Mg3MnTe4 [Pmm2], temperature: 300 by r²SCAN (remark: without scattering by spins) -> lattice thermal conductivity in its best direction at 300 K by the Boltzmann equation in r2SCAN 12.99 W/(m K), mean lattice thermal conductivity with one isotope of each element at 300 K by the Boltzmann equation in r2SCAN 13.15 W/(m K), lattice thermal conductivity along a at 300 K by the Boltzmann equation in r2SCAN 12.86 W/(m K), lattice thermal conductivity along b at 300 K by the Boltzmann equation in r2SCAN 12.26 W/(m K), lattice thermal conductivity along c at 300 K by the Boltzmann equation in r2SCAN 12.99 W/(m K)
InMg2CuS4 [I-42m, no. 121] by HSEsol, of the electrons alone, at long wavelengths -> birefringence 0.062, refractive index 2.237